HISS run on Mn2MoN [R3m], +1% biaxial strain in the (11-20) plane finished: calculated band gap = 0.00 eV
DFT (PBEsol) run on In2GaAl2BAs6 [P1, No. 1], P1-ordered, unlike-pair fraction 55% finished: energy relative to the Cm order with 30% unlike pairs = 0.159 meV/atom
DFT (r2SCAN) run on SrOsFeO6 [P-31m, No. 162] (remark: not the ground state) finished: density of states within about 0.4 eV of the Fermi level = 0.416 states/eV per atom, spin polarisation near the Fermi level = -28.46 %, largest spin moment on one atom = 2.396 μB
BEEF-vdW run on ordered Sn0.625Si0.375 [P-4m2, No. 115], +2.25% [110]/[001] shear strain finished: density of states within about 0.2 eV of the Fermi level = 0.110 states/eV per atom